Simulation summary

PBEsol run on HfAg2Cs2Se4 (C222) finished: G_H = 13.96 GPa, VRH-averaged elastic modulus E = 35.17 GPa, ν (Hill average) = 0.260, isotropic aggregate V_P = 2.695 km/s, polycrystalline shear wave velocity = 1.535 km/s, Debye temperature (elastic) = 162.8 K
PET-MAD-S 1.6 (machine-learned potential) run on InZrAg (P63/mmc) finished: G_H = 45.10 GPa, VRH-averaged elastic modulus E = 116.5 GPa, elastic stiffness c11 = 170.1 GPa, elastic stiffness c12 = 64.38 GPa, elastic stiffness c13 = 62.62 GPa, elastic stiffness c33 = 126.9 GPa
MACE-MPA-0 (machine-learned potential) run on CaBa4S5 (R-3m) finished: G_H = 26.11 GPa, VRH-averaged elastic modulus E = 65.66 GPa, elastic stiffness c11 = 76.75 GPa, elastic stiffness c12 = 27.20 GPa, elastic stiffness c13 = 30.85 GPa, elastic stiffness c33 = 74.78 GPa
PET-OMAD-S (machine-learned potential) run on CsLiTeBrCl5 (P1) finished: G_H = 4.55 GPa, VRH-averaged elastic modulus E = 12.17 GPa, max. Γ phonon freq. (computed cell) = 299.3 cm-1, formation energy referenced to the P312 phases of CsLiTeCl6 and CsLiTeBr6 = -1.071 meV/atom, ν (Hill average) = 0.337, isotropic aggregate V_P = 2.514 km/s
PBEsol run on Al4PAs2Sb (P-4m2) finished: G_H = 37.20 GPa, VRH-averaged elastic modulus E = 94.78 GPa, elastic stiffness c11 = 127.9 GPa, elastic stiffness c12 = 30.09 GPa, elastic stiffness c13 = 53.00 GPa
PET-OMAD-S (machine-learned potential) run on NaKTeCl6 (P312) finished: G_H = 3.00 GPa, VRH-averaged elastic modulus E = 8.17 GPa, elastic stiffness c11 = 19.20 GPa, elastic stiffness c12 = 12.27 GPa, elastic stiffness c13 = 7.54 GPa, elastic stiffness c33 = 8.89 GPa
PET-OMAD-S (machine-learned potential) run on CuSrH3 (Cmc21) finished: G_H = 30.24 GPa, VRH-averaged elastic modulus E = 74.19 GPa, ν (Hill average) = 0.227, isotropic aggregate V_P = 4.452 km/s, polycrystalline shear wave velocity = 2.647 km/s, Debye temperature (elastic) = 382.6 K
PET-OMat-S (machine-learned potential) run on AgScSeTe (R-3m) finished: G_H = 14.06 GPa, VRH-averaged elastic modulus E = 38.89 GPa, elastic stiffness c11 = 66.72 GPa, elastic stiffness c12 = 52.37 GPa, elastic stiffness c13 = 43.47 GPa, elastic stiffness c33 = 86.21 GPa